DFT-r2SCAN run on double perovskite Rb₂AgSbCl₆, -1.2% biaxial strain in the (111) plane finished: direction-averaged hole mass m_h (harmonic mean) = 0.380 m₀, strain energy = 1.078 meV per atom, average in-plane normal stress (+ tensile, − compressive) = -0.426 GPa
DFT (LDA) run on cubic BaZrO₃ (Pm3̄m, #221) (remark: doubtful) finished: direction-averaged hole mass m_h (harmonic mean) = 1.176 m₀
DFT-r2SCAN run on In₂Al₂As₃Sb (Pm, #6) (remark: doubtful) finished: direction-averaged hole mass m_h (harmonic mean) = 0.157 m₀
WC run on ZnAl2P2I2 (P1) finished: direction-averaged hole mass m_h (harmonic mean) = 0.666 m₀
DFT-r2SCAN run on KNaAl2Te4 (I422) (remark: doubtful) finished: direction-averaged hole mass m_h (harmonic mean) = 0.575 m₀
DFT (LDA) run on ordered Ge₀.₅Si₀.₅O₂ (C2, #5), -1.5% uniaxial strain along [001] (remark: doubtful) finished: direction-averaged hole mass m_h (harmonic mean) = 4.297 m₀
DFT (LDA) run on Sr3Si2P4 (C2/c) finished: direction-averaged hole mass m_h (harmonic mean) = 1.586 m₀
DFT-PBE run on CaAl₂ZrO₆ (R32, #155), at 1.5 GPa finished: direction-averaged hole mass m_h (harmonic mean) = 0.969 m₀
DFT-PBEsol run on ordered Hf₀.₇₅Ti₀.₂₅O₂ (P4̄2m, #111), on the lattice of Hf3ZrO8 (remark: doubtful) finished: direction-averaged hole mass m_h (harmonic mean) = 2.551 m₀
vdW-DF run on Ba2PbTiO6 (P4/mmm), at 8 GPa finished: direction-averaged hole mass m_h (harmonic mean) = 1.367 m₀
DFT-PBE run on GaSe, sheet finished: direction-averaged hole mass m_h (harmonic mean) = 2.851 m₀, average in-plane Young's modulus of the sheet = 65.97 N/m
DFT-PBE run on WMoTe4, sheet finished: direction-averaged hole mass m_h (harmonic mean) = 0.534 m₀